According to PBEsol, a (100)-oriented surface of PdAg2 (space group #12) (slab thickness = 6.9 Å) has a mean nearest-neighbour distance of 2.779 Å, a slab thickness d between the centres of the outermost atoms of 4.728 Å and a shortest interatomic distance of 2.751 Å.

According to PBE, a (110)-oriented surface of CoN (space group #216) (slab thickness = 7.5 Å) has a mean nearest-neighbour distance of 1.798 Å, a slab thickness d between the centres of the outermost atoms of 6.194 Å and a shortest interatomic distance of 1.749 Å.